DFT results

hybrid DFT (HSE06) predicts that a complex of an O vacancy defect and the H interstitial in orthorhombic HfO$_2$ (space group Pca2$_1$, #29) (most stable configuration of each charge state) (remark: not checked against measurements) has an algebraically smallest eigenvalue of P$_{ij}$, the elastic dipole tensor, in the -1 charge state with E$_F$ at the valence-band edge (positive if the crystal expands) of -1.0 eV, a second-largest principal value of the elastic dipole tensor P$_{ij}$ at q = -1 with the Fermi level at the valence band edge (positive sign for expansion) of 1.8 eV and a highest principal component of the elastic dipole tensor, P$_{max}$ (charge state -1, Fermi level at the valence band maximum, positive for expansion of the host) of 3.8 eV.